crystal & space group & system & theory & remark & result \\
\hline
LiBa2AlS4 & P21/m & electrons & HSE06+SOC & - & (S²σ/τ)_max at T = 300 K 3.2 ×10¹⁰ W/(m K² s); (S²σ/τ)_max at T = 600 K 9.0 ×10¹⁰ W/(m K² s); (S²σ/τ)_max at T = 900 K 16 ×10¹⁰ W/(m K² s) \\
C$_{6}$H$_{8}$AgIN$_{2}$ & P-1 & electrons as charge carriers & r2SCAN+SOC & - & (S²σ/τ)_max at T = 300 K 6.5 ×10¹⁰ W/(m K² s); (S²σ/τ)_max at T = 600 K 10 ×10¹⁰ W/(m K² s); (S²σ/τ)_max at T = 900 K 11 ×10¹⁰ W/(m K² s) \\
AgSc(CO3)2 & C2/c & electrons & HSE06+SOC & - & peak thermoelectric power factor per relaxation time at 300 K for a thermopower magnitude of 100 μV/K or more 12 ×10¹⁰ W/(m K² s) \\
MgHgO2 & C2/c & holes & r2SCAN+SOC & - & (S²σ/τ)_max at T = 300 K 18 ×10¹⁰ W/(m K² s); (S²σ/τ)_max at T = 600 K 44 ×10¹⁰ W/(m K² s); (S²σ/τ)_max at T = 900 K 62 ×10¹⁰ W/(m K² s) \\
Cd$_{3}$ZnO$_{4}$ & P-43m & valence-band holes & r2SCAN+SOC & The undoped crystal's own electrons and holes change the coefficient by 10 μV/K or more up to 10¹⁹ per cm³ at 300 K, up to 10²⁰ at 600 K and up to 10²⁰ at 900 K, and the second set's often at heavier doping and lower temperature too. Those values, of which some even have their sign reversed, hang on the gap, and on giving electrons and holes the same relaxation time. r2SCAN usually makes a gap too narrow. HSE06 gives these bands a gap of 1.21 eV & (S²σ/τ)_max at T = 300 K 20 ×10¹⁰ W/(m K² s); (S²σ/τ)_max at T = 600 K 52 ×10¹⁰ W/(m K² s); (S²σ/τ)_max at T = 900 K 75 ×10¹⁰ W/(m K² s) \\
BaMgBiF & P4/nmm & electrons as charge carriers & r2SCAN+SOC & The undoped crystal's own electrons and holes change the coefficient by 10 μV/K or more up to 10¹⁸ per cm³ at 900 K, and the second set's often at heavier doping and lower temperature too. Those values hang on the gap, and on giving electrons and holes the same relaxation time. r2SCAN usually makes a gap too narrow. HSE06 gives these bands a gap of 0.90 eV & (S²σ/τ)_max at T = 300 K 6.4 ×10¹⁰ W/(m K² s); (S²σ/τ)_max at T = 600 K 22 ×10¹⁰ W/(m K² s); (S²σ/τ)_max at T = 900 K 42 ×10¹⁰ W/(m K² s) \\
SrF$_{4}$ & C2/m & valence-band holes & r2SCAN+SOC & - & (S²σ/τ)_max at T = 300 K 55 ×10¹⁰ W/(m K² s); (S²σ/τ)_max at T = 600 K 57 ×10¹⁰ W/(m K² s); (S²σ/τ)_max at T = 900 K 51 ×10¹⁰ W/(m K² s) \\
RbCd(CO$_{3}$)F & P-6c2 & valence-band holes & r2SCAN+SOC & The holes are so heavy that they may hop rather than move in bands, which the calculation assumes & (S²σ/τ)_max at T = 300 K 23 ×10¹⁰ W/(m K² s); (S²σ/τ)_max at T = 600 K 24 ×10¹⁰ W/(m K² s); (S²σ/τ)_max at T = 900 K 22 ×10¹⁰ W/(m K² s) \\